First-principles data

interstitial H near the interface of Al2O3 on As-terminated In0.5Ga0.5As(001), 1.6 Å into the In0.5Ga0.5As from interface 2, the lower As-terminated (001) face of In0.5Ga0.5As against Al2O3, bonded to 1 As at charge +1, bonded to 1 As at charge -1 | TASK (remark: one site in one model; a metastable level in HSE06; the same calculation in HSE06 missed its lab check) | +1/0 CTL relative to the In₀.₅Ga₀.₅As VBM 0.61 eV